At the LC-ωPBE-D3(BJ)/SMD//B3LYP-D4 level, the reaction SiH(SiH3)2-SiH3 + OH⁻ (Si-Si cleavage, aqueous, Si cluster model) (4 further explicit waters, etchant at 1 mol/L, associative path) (remark: this method missed its lab check) shows a Gibbs energy ΔG of the post-reactive complex relative to the reactants at infinite separation (25 °C) of -48.0 kJ/mol.
At the PBEsol ΔSCF on r²SCAN+rVV10 geometries level, a surface Al atom (bonded to H and 3 N; 0.1 Å below the adsorbate-free surface's top heavy atom) beside intact adsorbed SiH2I2 on clean (10-10) surface of AlN (coverage 1.08 per nm²) (remark: its lab check passed, but had no case like this; its calibration, in a metal, may not carry over; at best metastable, as a reacted form is lower) shows an E_B(Al 2p3/2) (adsorbate-free surface E_vac = 0, calibrated to one experimental line) of 78.41 eV.